[HSEsol] monoclinic InCd5LiS7 (space group Pm): calculated direct band gap = 2.03 eV, calculated band gap including spin-orbit coupling = 2.02 eV, volumetric mass density = 4.55 g/cm3, energy above the convex hull of competing phases = 51 meV/atom
[r²SCAN] monoclinic W2Rb3O8 (space group P2/c): shear modulus G = 10 GPa, Young modulus = 26 GPa
[r²SCAN] cubic Al12Ga4As15Te (space group I-43m): bulk modulus B_0 = 69 GPa
[r²SCAN] UCoC2 (space group P4/nmm): net magnetization = 0.00 μB/atom
[r²SCAN] orthorhombic Ni5Si (001) surface (space group Cmmm): specific surface energy = 2.47 J/m²
[GGA-PBEsol] monoclinic Co2ZrLuSi2 (101) surface (space group P2_1/m), NM calculation: work function φ = 3.32 eV
[r²SCAN, against HSE06's band edges] orthorhombic MoWP2N2 (space group Pmc2_1), H_i defect: E_C − E_D = 0.08 eV, acceptor transition level relative to the valence band maximum = 1.46 eV, energy separation between the deepest defect level and the nearest band edge = 0.08 eV, formation energy of H_i⁺ at the VBM = 1.39 eV
[r²SCAN+rVV10] triclinic AgAsS2 (space group P-1): enthalpy of formation = -0.16 eV atom⁻¹
[r²SCAN] cubic Cu2Ni3Sc (211) surface (space group P2_13): specific surface energy = 2.08 J/m²
[HSE] orthorhombic W2TeI2 (space group Cmcm): calculated E_gap = 1.04 eV
[r²SCAN] YMn26Co27 (space group Pm-3m): enthalpy of formation = -0.09 eV atom⁻¹
[r²SCAN] tetragonal Al5GaTi2Ge (space group I-4m2): volumetric mass density = 4.33 g/cm3, energy above the convex hull of competing phases = 32 meV/atom, E_coh = 4.14 eV atom⁻¹, electronic DOS g(E_F) = 0.29 per eV per atom
[r²SCAN] tetragonal Pt2RhNi (100) surface (space group P4/mmm): work function φ = 4.75 eV
[GGA-PBEsol] triclinic Ni7Na4O16 (space group P-1): shear modulus G = 39 GPa, Young modulus = 100 GPa
[r²SCAN] tetragonal SnMg7ScY (space group P4/mmm), H_i defect: effective volume of one added hydrogen atom = 7.5 Å^3, change in total magnetization of the cell upon insertion of one H atom = 3.34 μ_B
[r²SCAN] GaAl3N4 (space group P63mc): volumetric mass density = 4.03 g/cm3, energy above the convex hull of competing phases = 3 meV/atom, E_coh = 5.48 eV atom⁻¹